Formula	Space group	System	Functional	Remark	Result
LuSiO	R-3m	+1.12% shear strain between [11-20] and [1-100]	HSE	-	calculated smallest direct gap 1.656 eV; direction-averaged hole mass mh (harmonic mean) 0.617 m0; elastic strain energy 0.451 meV/atom; shear stress σs 0.789 GPa
Pt5SSe4Te5	P3m1	+0.5% biaxial strain in the (0001) plane	r2SCAN+D3(BJ)	-	DOS near EF (about ±0.4 eV) 0.338 states/eV per atom; elastic strain energy 0.612 meV/atom; average in-plane stress (σxx + σyy)/2 (tensile > 0) 0.895 GPa
In3YLa2Se6	C2/m	-	SCAN	-	direction-averaged hole mass mh (harmonic mean) 0.283 m0
Co2Nb2SiGe	P-4m2	+2.4% uniaxial strain along [001]	DD-r2SCANH	-	calculated smallest direct gap 1.681 eV
CdMnTi2C	P4/mmm	-	DFT-LDA	-	DOS near EF (about ±0.4 eV) 0.808 states/eV per atom
PdRh	I41/amd	-	optPBE-vdW	-	DOS near EF (about ±0.2 eV) 1.872 states/eV per atom; ⟨vF⟩ 2.837 10⁵ m/s
WPtNi6	P4/mmm	-	r²SCAN	-	D_calc 12.98 g/cc; ⟨dNN⟩ 2.511 Å; a-axis lattice constant 3.605 Å; cell parameter along the c axis 7.197 Å; mean bond length between the Pt site and its 12 nearest neighbours 2.580 Å
AuSb3O6	P2/m	at 15 GPa	GGA-PBEsol	-	mean atomic volume 12.7 Å³ per atom
ordered Mg0.25Zn0.75Co	P4/mmm	-	r2SCAN+rVV10	-	magnetic moment per atom 0.78 μ_B/atom
Ga2Ni4ZrHf3Sb2	C2	-	r²SCAN	-	calculated band gap 0.57 eV
Al2FeV3C2	P3m1	-2% biaxial strain in the (0001) plane	SOGGA	-	magnetic moment per atom 0.22 μ_B/atom
Sn5SiGe6	P3m1	-3% biaxial strain in the (0001) plane	HSE	-	DOS near EF (about ±0.4 eV) 0.036 states/eV per atom
NiSr2H4	I4/mmm	-	SevenNet-l3i5+D3(BJ) (machine-learned potential)	-	lowest optical phonon frequency at Γ (imaginary shown as negative) 81.21 cm⁻¹
lanthanum bismuthide (LaBi)	P4/mmm	on the lattice of LaSb	r²SCAN	-	⟨dNN⟩ 3.435 Å; mean bond length between the Bi site and its 10 nearest neighbours 3.442 Å
Pd6IrCr	P4/mmm	-	AM05	doubtful	DOS near EF (about ±0.2 eV) 1.426 states/eV per atom; spin polarization P close to the Fermi level 21.62 %; maximum spin magnetic moment on a single atom 2.875 μ_B
ZnNaRbSe2	C2/c	on the lattice of RbNaZnS2	HSE	-	calculated smallest direct gap 3.232 eV